Simulation summary

Q: What does ωB97M-V//ωB97X-D3(BJ) give for the gas-phase dissociation Si(OMe)3(OtBu) → Si(OMe)2(OtBu) + OCH3 (remark: not checked against measurements)?
A: The 0 K bond dissociation energy is 5.38 eV.